DFT results

We ran DFT-r2SCAN on cubic WTiCu6S8 (No. 216) and found that its crystallographic density Dx is 4.49 g/cc, its energy above the convex hull of competing phases is -18 meV per atom and its E_coh is 4.40 eV/atom.

When orthorhombic CoWB (No. 62) is calculated with r²SCAN+rVV10, the crystallographic density Dx is 14.00 g/cc, the energy above the convex hull of competing phases is -20 meV per atom, the E_coh is 6.95 eV/atom and the DOS at EF is 0.20 per eV per atom. Experimentally, CoWB (Pnma) has a density of 13.69 g/cm³.

We ran DFT-r2SCAN on CsNaSn2 (P21/c) and found that its crystallographic density Dx is 4.13 g/cc, its energy above the convex hull of competing phases is -5 meV per atom and its E_coh is 2.43 eV/atom.

When CsCr3S3 (P63/m) is calculated with DFT-PBE, the crystallographic density Dx is 4.16 g/cc, the energy above the convex hull of competing phases is -125 meV per atom, the E_coh is 4.01 eV/atom and the DOS at EF is 0.05 per eV per atom.

When rhombohedral SrBaNCl (No. 166) is calculated with r²SCAN+rVV10, the crystallographic density Dx is 4.58 g/cc, the energy above the convex hull of competing phases is 9 meV per atom and the E_coh is 4.27 eV/atom.

We ran r²SCAN+rVV10 on Pd3P2S8 (P-3m1) and found that its crystallographic density Dx is 3.57 g/cc, its energy above the convex hull of competing phases is -43 meV per atom and its E_coh is 3.84 eV/atom.

When tetragonal Zn3BaGe (No. 107) is calculated with DFT-r2SCAN, the crystallographic density Dx is 6.26 g/cc, the energy above the convex hull of competing phases is 54 meV per atom, the E_coh is 2.42 eV/atom and the DOS at EF is 0.36 per eV per atom.

We ran DFT-r2SCAN on Ba3WO3(BO3)2 (R3m) and found that its crystallographic density Dx is 6.13 g/cc, its energy above the convex hull of competing phases is 69 meV per atom and its E_coh is 6.33 eV/atom.